We ran LAK on an ordered BaS₀.₂Se₀.₈(100) slab in No. 71 (slab thickness = 9.2 Å) and found that its ionization energy is 4.19 eV.

When a GaBAs₂(112̄0) slab in No. 156 (slab thickness = 3.7 Å) is calculated with HSE06 hybrid DFT, the ionization energy is 5.83 eV.

When a 2D form of Sn₃PtS₈ in No. 10 (1L) is calculated with HSE06+D3, the ionization energy is 7.06 eV.

When a 2D form of Ga₂Te₅ in No. 12 (number of layers: 2) is calculated with HSE06+D3, the ionization energy is 5.18 eV.

When an alpha-cristobalite SiO₂(101) slab (slab thickness = 12.3 Å) is calculated with PBEsol+D3(BJ), the ionization energy is 8.29 eV. In experiments on SiO2 (amorphous), the ionisation energy is 9.4 eV.

We ran rVV10 on a 2D form of ThOI₂ in No. 160 (number of layers: 2) and found that its ionization energy is 5.87 eV.

We ran DFT-LDA on a sheet of Ga2TeS (remark: doubtful) and found that its ionization energy is 5.06 eV.

When a Sn₂Ge₃S₂Se₃(010) slab in No. 8 (slab thickness = 4.0 Å) is calculated with DFT (PBEsol), the ionization energy is 4.88 eV.

We ran optPBE-vdW on a MgZn₂SSe₂(112̄0) slab in No. 156 (slab thickness = 6.0 Å) and found that its ionization energy is 6.01 eV.

We ran DFT (PBEsol) on an InAl₃As₃Sb(112̄0) slab in No. 156 (slab thickness = 4.2 Å) and found that its ionization energy is 5.52 eV.

When an ordered Hg₀.₂Zn₀.₈Te(010) slab in No. 44 (slab thickness = 10.9 Å) is calculated with DFT-LDA, the ionization energy is 5.10 eV.

When the (10-10) surface of Sn2GeSi in P-3m1 (3.7 Å film, hydrogen-capped) is calculated with HSE12s (remark: doubtful: this k-mesh is coarse for a metal), the ionization energy is 4.67 eV.